First-principles data

[r²SCAN+rVV10 and r²SCAN] monoclinic GeAsSe (space group C2/m, #12): frequency of the most intense IR-active phonon = 271 cm^-1, highest infrared intensity among the vibrational modes = 160 km/mol, infrared intensity sum = 402 km/mol, maximum polar LO phonon wavenumber = 303 cm^-1
[r²SCAN] tetragonal Al2CS (space group I-42d, #122): frequency of the most intense IR-active phonon = 728 cm^-1, highest infrared intensity among the vibrational modes = 1142 km/mol, infrared intensity sum = 3771 km/mol, maximum polar LO phonon wavenumber = 852 cm^-1
[r²SCAN] monoclinic CaHf(PO4)2 (space group C2/m, #12): frequency of the most intense IR-active phonon = 921 cm^-1, highest infrared intensity among the vibrational modes = 2803 km/mol, infrared intensity sum = 10634 km/mol, maximum polar LO phonon wavenumber = 1232 cm^-1
[r²SCAN+U and HSE06] brannerite-type MnV2O6 (space group C2/m): frequency of the most intense IR-active phonon = 509 cm^-1, highest infrared intensity among the vibrational modes = 4394 km/mol, infrared intensity sum = 11848 km/mol, maximum polar LO phonon wavenumber = 962 cm^-1
[r²SCAN+U and HSE06] Mg6ZnVO8 (space group P4/mmm): frequency of the most intense IR-active phonon = 367 cm^-1, highest infrared intensity among the vibrational modes = 3210 km/mol, infrared intensity sum = 9623 km/mol, maximum polar LO phonon wavenumber = 696 cm^-1
[r²SCAN] orthorhombic YOS (space group Cmce, #64): frequency of the most intense IR-active phonon = 353 cm^-1, highest infrared intensity among the vibrational modes = 593 km/mol, infrared intensity sum = 1955 km/mol, maximum polar LO phonon wavenumber = 554 cm^-1
[r²SCAN] SrAg2SnS4 (space group I222): frequency of the most intense IR-active phonon = 166 cm^-1, highest infrared intensity among the vibrational modes = 301 km/mol, infrared intensity sum = 2049 km/mol, maximum polar LO phonon wavenumber = 371 cm^-1
[r²SCAN+rVV10 and r²SCAN] ZrTiS6 (space group Pm): frequency of the most intense IR-active phonon = 256 cm^-1, highest infrared intensity among the vibrational modes = 1497 km/mol, infrared intensity sum = 2389 km/mol, maximum polar LO phonon wavenumber = 575 cm^-1
[r²SCAN+U+rVV10 and r²SCAN+U] hexagonal NiO2 (space group P63mc, #186): frequency of the most intense IR-active phonon = 601 cm^-1, highest infrared intensity among the vibrational modes = 1798 km/mol, infrared intensity sum = 1815 km/mol, maximum polar LO phonon wavenumber = 698 cm^-1
[r²SCAN+U+rVV10 and HSE06] triclinic C2H14Mn2N2O10P2 (space group P1, #1): frequency of the most intense IR-active phonon = 2834 cm^-1, highest infrared intensity among the vibrational modes = 4036 km/mol, infrared intensity sum = 26874 km/mol, maximum polar LO phonon wavenumber = 3554 cm^-1
[r²SCAN] hexagonal Rh2(SeO3)3 (space group P63/m, #176): frequency of the most intense IR-active phonon = 547 cm^-1, highest infrared intensity among the vibrational modes = 3349 km/mol, infrared intensity sum = 9416 km/mol, maximum polar LO phonon wavenumber = 879 cm^-1
[r²SCAN] trigonal Ba3Zr2TiO9 (space group P-3m1, #164): frequency of the most intense IR-active phonon = 123 cm^-1, highest infrared intensity among the vibrational modes = 5735 km/mol, infrared intensity sum = 23932 km/mol, maximum polar LO phonon wavenumber = 786 cm^-1
[r²SCAN+rVV10 and HSE06] triclinic CuCdCl4·4H2O (space group P-1, #2): frequency of the most intense IR-active phonon = 3286 cm^-1, highest infrared intensity among the vibrational modes = 4661 km/mol, infrared intensity sum = 14971 km/mol, maximum polar LO phonon wavenumber = 3674 cm^-1
[r²SCAN+rVV10 and r²SCAN] rhombohedral Ba3Bi2Te2S4 (space group R-3m, #166): frequency of the most intense IR-active phonon = 161 cm^-1, highest infrared intensity among the vibrational modes = 2042 km/mol, infrared intensity sum = 5662 km/mol, maximum polar LO phonon wavenumber = 266 cm^-1
[r²SCAN+U and HSE06] rhombohedral ZnFeTi(PO4)3 (space group R3c, #161): frequency of the most intense IR-active phonon = 915 cm^-1, highest infrared intensity among the vibrational modes = 4109 km/mol, infrared intensity sum = 21577 km/mol, maximum polar LO phonon wavenumber = 1273 cm^-1
[r²SCAN+rVV10 and r²SCAN] NH4Al(BH4)4 (space group Fddd): frequency of the most intense IR-active phonon = 3321 cm^-1, highest infrared intensity among the vibrational modes = 1511 km/mol, infrared intensity sum = 10559 km/mol, maximum polar LO phonon wavenumber = 3344 cm^-1